[r²SCAN+rVV10] Sc5PTe5 (space group C2/m): number of electrons in occupied 5p states per Te atom = 4.7, occupied Te 5p band centre relative to E_F = -3.60 eV
[r²SCAN+rVV10] La4Sb3As (space group Cmmm): real dielectric function ε_1(633 nm) = 8.2, imaginary part of the dielectric function at 633 nm = 8.6
[r²SCAN+rVV10] C26H36N2O2 (space group P-1): V_zz at the O nucleus = 14.0 ×10²¹ V/m², O-site field-gradient asymmetry parameter = 0.71, unsigned quadrupole coupling constant (QCC) of O = 8.65 MHz, highest nuclear quadrupole resonance frequency of oxygen = 2.40 MHz, V_zz at the N nucleus = -10.5 ×10²¹ V/m², N-site field-gradient asymmetry parameter = 0.04
[r²SCAN+rVV10] CsTmZnS3 (space group Cmcm): unsigned quadrupole coupling constant (QCC) of Zn = 13.4 MHz, highest nuclear quadrupole resonance frequency of zinc = 4.02 MHz
[DFT-r2SCAN] ScHfCo10 (space group Pmmm): electronic density of states N(E_F) with SO coupling = 0.86 per eV per atom, E_coh (SOC) = 4.78 eV atom⁻¹
[DFT-r2SCAN] MgAg4Ga3 (space group C2/m): elastic stiffness constant C11 = 140 GPa, elastic stiffness constant C12 = 60.4 GPa, elastic stiffness constant C13 = 56.4 GPa, elastic stiffness constant C22 = 98.3 GPa, elastic stiffness constant C23 = 68.5 GPa, elastic stiffness constant C33 = 126 GPa
[DFT-r2SCAN] BaTiS3 (space group Pnma): unsigned quadrupole coupling constant (QCC) of Ti = 1.66 MHz, highest nuclear quadrupole resonance frequency of titanium = 0.340 MHz
[DFT-r2SCAN] HP-LaPtSn: hyperbolic window width = 0.00 eV, interband ε_2 averaged over 800–2500 nm = 25